Formula & Case & Method & Remark & Spin-up specific resistance [fΩ m²] & RA_↓ [fΩ m²] \\
\hline
manganese at the (110) twist boundary (Σ3) of bcc molybdenum & substitutional (Mo replaced), solute loading 4.75 atoms per nm² & PBEsol + Landauer transport & the same calculation in r2SCAN missed its lab check on pure metals' clean boundaries; the functionals differ widely on the added resistance; what a magnetic solute adds depends strongly on the functional; may not be converged & 1.61 & 1.74 \\